{"compound": "Li4Cr3MoO8", "space_group": "R-3m", "method": "HSE", "net magnetic moment μ [μB per atom]": 0.38}
{"compound": "Sc3Fe2Si3", "space_group": "Cmcm", "method": "GGA-PBE", "net magnetic moment μ [μB per atom]": 0.00}
{"compound": "tetragonal intermetallic Hf5Mn6Fe4", "space_group": "I4_1/a, #88", "method": "r²SCAN", "formation energy [eV atom⁻¹]": -0.16}
{"compound": "chalcopyrite CuGaS2", "space_group": "I-42d", "method": "derived from the RPA on formation and cohesion (on PBEsol's orbitals)", "random-phase approximation (RPA) formation energy E_f normalized per S atom [eV]": -1.43}